formula & symmetry & method & remark & energy of mixing from Ba4SbI5 and Ba4SbCl5 in the C2/m structure [meV/atom] \\
\hline
Ba4SbICl4 & Cm, No. 8 & r²SCAN & doubtful: the cell and its end members may not have kept one structure & -14.31 \\